Calculated properties

DFT (PBEsol) gives ordered In₀.₂₅Ga₀.₇₅P₀.₇₅As₀.₂₅ (space group #160) (under biaxial strain of -1.5% in the (0001) plane, other dimensions fixed) an energy relative to the unstrained cell of 5.782 meV/atom and a mean in-plane stress, positive in tension of -2.905 GPa.
DFT (r2SCAN) gives Y₂MgGeO₆ (space group #148) a volume of 11 Å³ per atom.
PBEsol+DMFT predicts that MoHf₂ (space group #139) (lattice parameters set to Ti₂Mo values) has a largest lasting moment of a d shell in the paramagnet of 0.150 μB, a largest instantaneous moment of a d shell of 1.706 μB and a mass enhancement of the quasiparticles of 1.051.
DFT (r2SCAN) gives Mg2LaCdP3 (space group P63/mmc) (on the lattice of Mg2LaZnP3) a lowest optical phonon at the zone centre (negative if imaginary) of -39.39 cm⁻¹.